Calculated properties

When the band of the symmetric stretch of H bonded to Mo and Si (mixed with the antisymmetric stretch of H bonded to Mo and Si; 2 modes per cell) at the reacting site before the step SiH2Cl* → SiH2* + Cl* (earlier: SiH2Cl2 dissociates at its bond to Cl) on clean Mo(110) surface (1.1 nm² per periodic cell) is calculated with GGA-PBEsol (remark: not checked against measurements), the IR intensity per cell with the field normal to the surface is 26 km/mol.

We ran GGA-PBEsol on the band of the antisymmetric Hf-O stretch of O bonded to three Hf (the 2nd highest in wavenumber of 3 such; one mode per cell) at the reacting site after the step O-H* + O-HfCl3* → (O)2HfCl2* + HCl (earlier: HfCl4 binds at O-H and loses Cl as HCl; one surface proton had also moved) on hydroxylated m-HfO$_2$(001) with 7.6 bridging OH/nm² (1.1 nm² per periodic cell) (remark: not checked against measurements; the product may have lower forms) and found that its IR intensity per cell with the field normal to the surface is 1.3 km/mol.

When the band of the rock of CH3 bonded to Si (the highest in wavenumber of 3 such; 3 modes per cell) at the reacting site after the step SiMe3(NMe2) → SiMe3* + NMe2* on bare GaN(10$\bar{1}$0) surface with no adsorbates (1.0 nm² per periodic cell) is calculated with GGA-PBEsol (remark: not checked against measurements; the product may have lower forms; rough, from few k-points), the sum of the two in-plane components of the infrared intensity per cell is 520 km/mol.

We ran GGA-PBEsol on the band of the antisymmetric N-H stretch of weakly hydrogen-bonded NH2 bonded to Hf and Si (2 modes per cell) at the reacting site after the step N-HfCl3* + N2H4 → N-HfCl2(NHNH2)* + HCl (earlier: HfCl4 binds at N-H and loses Cl as HCl) on β-Si3N4(0001) with 6.0 NH2 and 6.0 NH per nm² (1.5 nm² cell) (remark: not checked against measurements; the product may have lower forms) and found that its IR intensity per cell with the field normal to the surface is 20 km/mol.

We ran GGA-PBEsol on the band of the skeletal bend at Ge bonded to three Ge and N (one mode per cell) at the reacting site after the step Hf(NEtMe)4 → Hf(NEtMe)3* + NEtMe* on clean Ge(100)-p(2×2) with buckled dimers (1.3 nm² per periodic cell) (remark: not checked against measurements; another conformer than in r2SCAN+rVV10; the product may have lower forms; rough, from few k-points) and found that its sum of the two in-plane components of the infrared intensity per cell is 64 km/mol.

We ran GGA-PBEsol on the band of the C-C stretch of CH bonded to two C and Hf (mixed with the bend of CH bonded to two C and Hf; C-C stretch of CH3 bonded to C; the 3rd highest in wavenumber of 3 such; one mode per cell) at the reacting site after the step Si-H* + Hf(MeCp)2Me(OMe) → Si-Hf(MeCp)2(OMe)* + CH4 on Si(100)-(2×1)-H phase with all dimers doubly occupied as H–Si–Si–H (1.2 nm² per periodic cell) (remark: not checked against measurements; the product may have lower forms) and found that its IR intensity per cell with the field normal to the surface is 0.0 km/mol.

We ran rev-vdW-DF2 on the band of the C-H stretch of CH bonded to two C and O (one mode per cell) at the reacting site after the step AlMe2(OiPr) → AlMe(OiPr)* + Me* on clean Ru(0001) surface (1.0 nm² per periodic cell) (remark: not checked against measurements; the product may have lower forms) and found that its IR intensity per cell with the field normal to the surface is 3.5 km/mol.

When the band of the O-H stretch of OH bonded to Al (4 modes per cell) at the reacting site before the step O-H* + HfCl4 → O-HfCl3* + HCl on hydroxylated α-Al2O3(1-102), with 4.1 terminal OH and 4.1 bridging OH per nm² (1.2 nm² cell) is calculated with GGA-PBEsol (remark: not checked against measurements; rough, from few k-points), the sum of the two in-plane components of the infrared intensity per cell is 28 km/mol.